Computed values

With r2SCAN+rVV10, we obtain for the reaction Si-O + CH3OH → Si-OCH3 + H-O of one molecule with one Si-O bond in BPSG oxide with atomic ratios B/Si = 3/14 and P/Si = 2/14 (simulation cell Si$_{28}$B$_6$P$_4$O$_{75}$) (in the product state after cleavage of one typical Si–O bond (length 1.61 Å, Si–O–Si angle 137°, Si center bound to 4 O, departing O to 2 Si)) (remark: the glass is a bond-switching model) a Bader atomic charge Q of the attacked silicon centre of 3.25 e, an atoms-in-molecules (AIM) net charge of the leaving oxygen of -1.45 e, a net Bader charge on the reacting molecule's O of -1.39 e and an atoms-in-molecules (AIM) net charge of the transferred hydrogen of 0.65 e.
Calculations on the reaction RuCl4* → RuCl3* + Cl* on Ru(0001) precovered with 5.9 Cl per nm² (1.02 nm² cell) with rev-vdW-DF2 (remark: this method missed its lab check on clean surfaces' barriers; an adsorbed state may be short-lived; the barrier may be too high, as the path starts above the reactants' lowest state; only an estimate, as no saddle converged) yield an activation barrier relative to the adsorbed reactant of 0.51 eV.
With DD-PBE0 on HSE06 geometries, we obtain for Hf on Al's site next to interstitial H in theta-Al2O3 (C2/m) (charge +1, spin 1/2, on the Al site with 6 O at a mean 1.93 Å, about Cs symmetry) (remark: this charge is never the stable one) a net unpaired spin on all aluminum atoms combined of 0.10 electrons, a net unpaired spin on all hydrogen atoms combined of 0.35 electrons, a net unpaired spin on all hafnium atoms combined of 0.18 electrons and a net unpaired spin on all oxygen atoms combined of 0.37 electrons.
With DD-r2SCAN, we obtain for V$_\text{Te}$ in sphalerite-type CdTe (lowest-energy configuration for each charge state) (remark: not checked against measurements) a P$_{min}$ (q = 0), lowest principal value of the elastic dipole tensor P$_{ij}$ (P > 0 for expansion) of -9.9 eV, a second-largest principal component of the elastic dipole tensor for charge state 0 (positive if the defect expands the lattice) of -4.8 eV and a P$_1$ in the 0 charge state (elastic dipole principal values ordered P$_1$ ≥ P$_2$ ≥ P$_3$, positive for dilatation of the crystal) of -3.9 eV.
With transition-state theory on HSE06-D3(BJ)//r2SCAN+rVV10 with a ωB97M-V cluster correction, we obtain for the etch step (*O)SiF3 + Cl2(g) → *OCl + SiClF3(g) (Cl2 breaking the last Si-O back bond; once the site has reacted with 3 HF) on dehydroxylated α-quartz SiO$_2$(0001) with siloxane bridges (in-plane cell area of 1.44 nm²) (remark: r2SCAN+rVV10 missed its lab check on barriers; a lower path may exist) a log10 of the reaction rate per free site in s⁻¹ from the gas phase at 1 Torr and 25 °C of -52.3, a log10 of the reaction rate per free site in s⁻¹ from the gas phase at 1 Torr and 250 °C of -29.0, a log10 of the reaction rate per free site in s⁻¹ from the gas phase at 1 Torr and 600 °C of -16.5, a log10 of the rate constant in s⁻¹ for passage from the adsorbed state through the TS at 25 °C of -46.3 and a log10 of the rate constant in s⁻¹ for passage from the adsorbed state through the TS at 250 °C of -21.6.
Calculations on an O vacancy near the interface of Al$_2$O$_3$ on SiO$_2$ on Si(001) (bottom Si(001)/a-SiO$_2$ interface #4, 0.9 Å into the a-SiO$_2$, site bonded to 2 Si) with DFT-HSE06 (remark: one site in one model; includes a wider rearrangement of the stack; not converged with the cell's size; this method missed its lab check) yield an effective electron correlation energy, U_eff, of the defect in charge state +1 of -2.21 eV.
With ωB97M-V/SMD//B3LYP-D4 with no outer waters, we obtain for the aqueous complexation reaction [Rh(H$_2$O)$_6$]3+ + NH$_3$ = [Rh(NH$_3$)(H$_2$O)$_5$]3+ + H$_2$O (remark: this method missed its lab check; the method's mean absolute error on like measurements is 9.3 log units) a log10 K$_{assoc}$ at T = 25 °C of 14.2 and a Δ$_r$G° at 25 °C of -81.3 kJ/mol.
With r2SCAN+rVV10, we obtain for XeF$_2$ on amorphous HfO$_2$ (6.7 F per nm²) (associative (non-dissociative) adsorption at 0.84 nm⁻²) (remark: one small patch, and a learned potential made the glass; the surface is metastable, as it has a lower form; at best metastable, as a reacted form is lower in r2SCAN+rVV10) a shortest bond from adsorbate F to surface Hf of 2.19 angstrom and a largest Δd(Xe-F) on adsorption of 0.105 angstrom.
With PBEsol ΔSCF on r2SCAN+rVV10 geometries, we obtain for a surface O atom (bonded to 2 Ga, and to Si of the adsorbate; level with the adsorbate-free surface's top heavy atom) beside reacted SiH2I2 (split into SiH2 (on O) and 2 × I (on Ga)) on pristine β-Ga$_2$O$_3$(010) (0.73 nm⁻² coverage) (remark: its lab check passed, but had no case like this; the surface is metastable, as it has a lower form; other products may be lower) a binding energy E$_b$ of the oxygen 1s level with respect to the vacuum level of the surface without adsorbates (calibrated to one measured line) of 537.84 eV and an O 1s binding energy shift relative to the substrate peak of 1.42 eV.
With DFT-r2SCAN, we obtain for a suspended (111)-oriented film, 0.87 nm in thickness, of TiSi$_2$ (Fddd, #70) (shortest axis a, longest axis c, slab of 14 atomic planes terminated by Si on both sides, cut 0.28 Å above the next Si plane, top face carrying an ordered O layer at 4.4 atoms nm⁻², at 300 K with current in the [1$\bar{1}$0] direction) (remark: not checked against measurements; partly reconstructed from the ideal cut) a width-normalized ballistic conductance at ΔE$_F$ = -0.2 eV of 4.86 G₀/nm, a width-normalized ballistic conductance at ΔE$_F$ = -0.1 eV of 5.08 G₀/nm, a width-normalized ballistic conductance at ΔE$_F$ = +0.1 eV of 3.39 G₀/nm and a width-normalized ballistic conductance at ΔE$_F$ = +0.2 eV of 3.57 G₀/nm.
With PBEsol ΔSCF on r2SCAN+rVV10 geometries, we obtain for an N atom (in C6H18N3Si; bonded to 2 C and Si) of reacted SiH(NMe2)3 (split into C6H18N3Si (on Ta) and H (on Ta)) on bare Ta(110) (coverage 0.81 per nm²) (remark: not checked against measurements; other products may be lower) a ΔBE(N 1s) vs. N bonded to 2 C and Si in SiH(NMe2)3(g) (adsorbate-free surface work function added) of -0.39 eV.
Calculations on an In atom (bonded to 5 O; 3.67 Å from the defect) at an O vacancy holding one H (charge -1; as H on metal; the missing O was bonded to 3 In and 1 Zn; nearest metals Zn at 1.8 Å, In at 1.9 Å, Zn at 2.0 Å, In at 2.8 Å and In at 3.7 Å) in In-Zn-O in the amorphous phase (In:Zn at. ratio 1:3) with DFT-r2SCAN (remark: such values missed their lab check, which had only other elements; a learned potential made the glass; it may ionize in a larger cell; metals trap two of the electrons, and in HSE06 such forms are almost never as stable as charge +1; includes a lasting rearrangement of the glass) yield a QCC C_Q for In-115 of 194 MHz and an electric field gradient asymmetry parameter of 0.41.
Calculations on an In atom (bonded to 5 O; 3.87 Å from the defect) at an O vacancy holding one H (charge -1; as H on metal; the missing O was bonded to 2 In and 1 Ga; nearest metals Ga at 1.5 Å, In at 1.8 Å, In at 2.3 Å, Ga at 3.0 Å and Ga at 3.3 Å) in In-Ga-O in the amorphous phase (In:Ga at. ratio 1:1) with DFT-r2SCAN (remark: not checked against measurements; a learned potential made the glass; it may ionize in a larger cell; metals trap two of the electrons, and in HSE06 such forms are almost never as stable as charge +1; without the cell's charged background, about 0.2 eV higher per unit of positive charge; with the core hole its sign may differ) yield an initial-state In 1s binding energy relative to the average for indium in the defect-free film of -0.14 eV and an initial-state In 1s core-level binding energy shift relative to the same atom in the defect-free structure of -0.06 eV.
With DFT-r2SCAN, we obtain for an O atom (bonded to 2 Ga and 1 Zn; 2.85 Å from the defect) at an O vacancy holding two H (charge 0; as two H on metals; the missing O was bonded to 2 Ga and 1 Zn; nearest metals Ga at 1.8 Å, Zn at 2.0 Å, Zn at 3.0 Å, Zn at 3.1 Å and Ga at 3.2 Å) in Ga-Zn-O in the amorphous phase (Ga:Zn at. ratio 1:1) (remark: such values missed their lab check; a learned potential made the glass; includes a lasting rearrangement of the glass) a ¹⁷O NMR quadrupolar coupling parameter C_Q of 4.47 MHz and an electric field gradient asymmetry parameter of 0.29.
Calculations on a nearest-neighbor Y$_\text{Zr}$–Y$_\text{Zr}$ pair in HfZrO$_4$ (Pc, #7) (polar orthorhombic phase, Hf and Zr in alternate (001) planes, charge 0, atom: O with 1 Hf at 1.99 Å and 2 Y at 2.11 to 2.21 Å, 2.1 Å from the defect) with r2SCAN ΔSCF (remark: such values missed their lab check) yield an O 1s core-level shift relative to the same site in the perfect crystal of -0.72 eV, a ΔE$_B$(O 1s) relative to the perfect-crystal O site average of -0.94 eV, an initial-state component of the oxygen 1s XPS chemical shift, referenced to the same crystallographic site in the defect-free host of -0.88 eV and a final-state term of the O 1s CLS (referenced to the equivalent site in the defect-free bulk) of 0.16 eV.
Calculations on a free-standing ZrO$_2$ slab (parent phase: polar orthorhombic Pca21, orientation: (001), cation layers: 3) (polar along c, both faces bare) with r2SCAN+rVV10 (remark: not checked against measurements; it may have no barrier to the lower form; only metastable; the k-mesh can miss a band edge) yield an electron affinity from the bulk CBM at the positive polar surface of 1.91 eV and an electron affinity E$_{vac}$ − E$_C$ (bulk E$_C$, surface with negative bound polarization charge) of 4.16 eV.